Simulation summary

compound & space group & case & method & calculated band gap E_g [eV] \\
\hline
ordered Mg0.75Zn0.25Se & R-3m & at 10 GPa & HSE06 & 1.88 \\
CsRbH2Se2 & Pm & - & DD-PBE0 & 5.02 \\